Computed values

compound  symmetry  case  theory  remark  result
Mo(N(CH3)2)4 adsorbed on Mo(110) precovered with 4.6 NH per nm²  -  1.75 nm² cell  r²SCAN+rVV10//rev-vdW-DF2  the same calculation in rev-vdW-DF2 missed its lab check on clean surfaces  E_ads (negative if bound) -3.17 eV
Ru(0001), with a quarter layer of O in hcp hollows (2×2)  -  I atom (in ISi; bonded to Si) of reacted SiI4 (split into ISi (on O and Ru) and 3 × I (on Ru)), coverage 0.99 per nm²  r²SCAN ΔSCF on r²SCAN+rVV10 geometries  not checked against measurements; other products may be lower  I 3d5/2 XPS chemical shift referenced to I bonded to Si in the free SiI₄ molecule after addition of the adsorbate-free surface's work function -1.85 eV; initial-state part of BE(I 3d5/2) + Φ(adsorbate-free surface) − BE(3d5/2 of Si-bonded I in SiI₄ gas) 0.12 eV; I 3d5/2 final-state shift (screening part only) vs. Si-bonded I in SiI₄(g), after adding the adsorbate-free surface work function -1.97 eV
TiN(111), with a full layer of NH in the places of the next N  -  MoO2Cl2 adsorbed, 0.93 nm² cell  RPBE//r²SCAN+rVV10  not checked against measurements; crowded by its periodic images; the adsorbed molecule is an ion  energy change on adsorption of the intact molecule (negative if bound) -0.29 eV
low-density a-InGaZnO₄ model with ρ = 5.53 g·cm⁻³  -  O atom (bonded to 2 In and 2 Zn; 3.22 Å from the defect) at interstitial H (charge +1; as a hydroxyl; nearest metals Ga at 2.4 Å, In at 2.7 Å, Ga at 2.8 Å, Zn at 2.9 Å and In at 3.5 Å)  r²SCAN  not checked against measurements; a learned potential made the glass; without the cell's charged background, about 0.2 eV higher per unit of positive charge; with the core hole its sign may differ  ΔE_B(O 1s, initial state) with respect to the pristine-film O average 0.12 eV; ΔE_B(O 1s, initial state) with respect to the same site in the defect-free cell -0.02 eV
amorphous ternary oxide containing indium and zinc in a mole ratio of 1 to 3  -  O atom (neighbours Zn at 1.93 Å (which has 4 O), Zn at 1.95 Å (3 O), Zn at 1.95 Å (3 O), In at 2.22 Å (5 O); 2.48 Å from the defect) at an O vacancy (charge +1; the missing O was bonded to 1 In and 3 Zn; nearest metals Zn at 2.0 Å, Zn at 2.2 Å, In at 2.4 Å, Zn at 2.8 Å and Zn at 3.4 Å)  r²SCAN  not checked against measurements; a learned potential made the glass; it may ionize in a larger cell; this form is never the stable one in HSE06  ¹⁷O isotropic hyperfine coupling constant -76.0 MHz; smallest-magnitude ¹⁷O A-tensor principal component -66.0 MHz; oxygen-17 principal hyperfine parameter A of intermediate magnitude -66.0 MHz; largest-magnitude principal value of the ¹⁷O hyperfine tensor -97.0 MHz
gaseous OsF3⁺  -  triplet, cation of: osmium trifluoride  ωB97X-D3(BJ)  -  Hirshfeld charge of the osmium atom 1.01 e; Hirshfeld charge on each F atom 0.00 e; Hirshfeld N_α − N_β for the Os atom 1.64; Hirshfeld spin population on each F atom 0.12
GaAs  F4̄3m  (111) coherent twin boundary, ortho-twin, ε_∥ = −2% (biaxial)  HSE06 on r²SCAN geometries  not checked against measurements  fault energy per unit area 15.0 mJ/m²
O vacancy with two H inside, in amorphous InGaZnO (cation ratio In:Ga:Zn = 1:3:6)  -  -  HSE06 (relaxed in HSE06)  a learned potential made the glass; not checked against measurements; the RPA puts such levels lower in energy  std. dev. of the charge-state transition level ε(+2/0) over sites 0.17 eV; standard deviation of the (+2/0) charge transition level over sites, after any downhill hop in each charge state 0.14 eV
gas-phase reaction cyclo[CH(SiCl3)CHCHCHCH] → cyclo[C(SiCl3)CHCHCHCH] + H  -  -  optB88-vdW//PBE0-D3(BJ)  not checked against measurements  heat of reaction, ΔH, at 298 K 339.6 kJ/mol
aqueous conversion of [Y(HO2)2(OH)(H2O)3] (distorted dodecahedral, singlet, ligand bound by 2 O and 2 OH, protonated at coordinated O ×2) to [Y(HO2)2(OH)(H2O)4] (dodecahedral, singlet, ligand bound by 2 O and 1 OH, protonated at O and coordinated O)  -  balanced by liquid water; ligand, in any protonation state: peroxide  LC-ωPBE-D3(BJ)/SMD//B3LYP-D4 with no outer waters  not checked against measurements  standard Gibbs energy change at 25 °C 19.4 kJ/mol
Ar–Os pair (neutral atoms, isolated)  -  lowest electronic state found, head-on collision, vs. center-of-mass energy  scalar-relativistic ωB97M-V  not checked against measurements  distance of closest approach at 300 eV 0.841 Å; distance of closest approach at 1000 eV 0.605 Å; distance of closest approach at 3000 eV 0.4278 Å
Al(CH₃CH(CH₂)CH₃)F bound to the mixed Al–Ir termination of IrAl(110)  -  -  optB88-vdW//rev-vdW-DF2  the same calculation in rev-vdW-DF2 missed its lab check  formation energy taking Al(s), CH₄(g), HF(g) and H₂(g) as the reference states -1.23 eV